First-principles data

Al2InAs3 in Cc, point defect As(i)
functional: r2SCAN+rVV10 with HSE06 band edges
remark: further charges may be stable
unpaired-spin count for q = +3: 0.00
unpaired-spin count for q = +2: 1
unpaired-spin count for q = +1: 0.00
unpaired-spin count for q = 0: 1
unpaired-spin count for q = -1: 0.00

WIn6O12 in R-3, point defect W(In)
functional: r2SCAN with HSE06 band edges
remark: further charges may be stable
unpaired-spin count for q = +3: 0.00
unpaired-spin count for q = +2: 1

ordered Ga0.75Al0.25P in P-43m, point defect P(Al)
functional: r2SCAN with HSE06 band edges
unpaired-spin count for q = +2: 0.00
unpaired-spin count for q = +1: 1
unpaired-spin count for q = 0: 0.00
unpaired-spin count for q = -1: 1

HfGeO4 in I41/a, Ge on Hf's site
functional: r2SCAN with HSE06 band edges
remark: further charges may be stable
unpaired-spin count for q = +4: 0.00
unpaired-spin count for q = +3: 1
unpaired-spin count for q = +1: 1
unpaired-spin count for q = 0: 0.00
unpaired-spin count for q = -2: 0.00

Au2ZnF8 in P2_1/c, point defect In(Zn)
functional: r2SCAN with HSE06 band edges
unpaired-spin count for q = +1: 0.00
unpaired-spin count for q = 0: 1

Zn2SnSiN4 in Pmn21, Si vacancy
functional: r2SCAN with HSE06 band edges
unpaired-spin count for q = +2: 0.00
unpaired-spin count for q = +1: 1
unpaired-spin count for q = 0: 0.00
unpaired-spin count for q = -1: 1

Ta2O9Te2 in P2_1/c, point defect O(i)
functional: r2SCAN with HSE06 band edges
remark: further charges may be stable
unpaired-spin count for q = +2: 2
unpaired-spin count for q = +1: 1
unpaired-spin count for q = -2: 0.00

palmierite-type barium phosphate, point defect O(i)
functional: r2SCAN with HSE06 band edges
unpaired-spin count for q = +2: 0.00
unpaired-spin count for q = +1: 1
unpaired-spin count for q = 0: 0.00
unpaired-spin count for q = -1: 1
unpaired-spin count for q = -2: 0.00